First-principles data

DFT (PBEsol) gives Zn2HgAsI3 [Pm] (remark: doubtful) a ⟨ε_∞⟩ of 7.007 and a n_avg (long-wavelength limit, mean over directions) of 2.647.